MnO (space group I-4m2) / r²SCAN / density 4.62 g/cc / E_coh per atom 4.95 eV/atom [lab value: MnO (Fm-3m): density 5.45 g/cm³ (298 K); MnO (rock-salt, Fm-3m): cohesive energy 4.75 eV per atom]
Mn₇NiSn (space group P3m1, trigonal) / r²SCAN / density 6.96 g/cc / energy above the lowest-energy combination of other phases 37 meV/atom / E_coh per atom 3.44 eV/atom / DOS(E_F) 0.63 per eV per atom
Y2Mn2GeSi (space group P4mm) / r²SCAN / density 5.46 g/cc / E_coh per atom 4.57 eV/atom / DOS(E_F) 0.31 per eV per atom
K₂MnCl₆ (space group Fm3̄m, cubic) / r²SCAN+U / density 2.51 g/cc / energy above the lowest-energy combination of other phases -31 meV/atom [lab value: density 2.56 g/cm³ (K2PtCl6 type, powder, X-ray density)]
SrZn(CO₃)₂ (space group P4̄2₁m, tetragonal) / r²SCAN / density 3.40 g/cc / energy above the lowest-energy combination of other phases 58 meV/atom / E_coh per atom 5.51 eV/atom
LiF (space group P6₃/mmc, hexagonal) / r²SCAN / density 2.70 g/cc / energy above the lowest-energy combination of other phases 23 meV/atom / E_coh per atom 4.38 eV/atom [lab value: LiF (Fm-3m): cohesive energy 849 kJ/mol (298 K, enthalpy of atomization at 25 C); LiF (cubic, Fm-3m): density 2.635 g/cm³ (293 K)]
Li₃Co₅Fe₂Se₁₀ (space group P4̄m2, tetragonal) / r²SCAN / density 4.60 g/cc / energy above the lowest-energy combination of other phases 56 meV/atom / E_coh per atom 3.69 eV/atom / DOS(E_F) 0.23 per eV per atom
beta-Li₃Sb / r²SCAN / density 3.38 g/cc / energy above the lowest-energy combination of other phases 10 meV/atom / E_coh per atom 2.55 eV/atom [lab value: density 3.29 g/cm³ (β)]
L21 Ni₂MnAl / GGA-PBE / density 6.82 g/cc / energy above the lowest-energy combination of other phases 16 meV/atom / E_coh per atom 4.60 eV/atom / DOS(E_F) 0.65 per eV per atom
AlBO3 (space group P213) / r²SCAN / density 3.48 g/cc / energy above the lowest-energy combination of other phases 168 meV/atom / E_coh per atom 6.45 eV/atom
Cr₂O (space group C222, orthorhombic) / r²SCAN / density 5.58 g/cc / energy above the lowest-energy combination of other phases 232 meV/atom / E_coh per atom 4.38 eV/atom
BaSr₂GaO₄F (space group I4/mcm, tetragonal) / r²SCAN / density 5.68 g/cc / energy above the lowest-energy combination of other phases -45 meV/atom / E_coh per atom 5.35 eV/atom
Li2MgF4 (space group Imma) / r²SCAN / density 2.71 g/cc / energy above the lowest-energy combination of other phases 22 meV/atom / E_coh per atom 4.63 eV/atom
K₂MnTe₂ (space group Ibam, orthorhombic) / r²SCAN / density 3.54 g/cc / energy above the lowest-energy combination of other phases -39 meV/atom / E_coh per atom 2.99 eV/atom
BaMn₂O₃ (space group Immm, orthorhombic) / r²SCAN / density 5.85 g/cc / energy above the lowest-energy combination of other phases 9 meV/atom / E_coh per atom 5.08 eV/atom
CuCo₂O₄ (space group I4₁/amd, tetragonal) / r²SCAN / density 6.35 g/cc / energy above the lowest-energy combination of other phases -22 meV/atom / E_coh per atom 4.72 eV/atom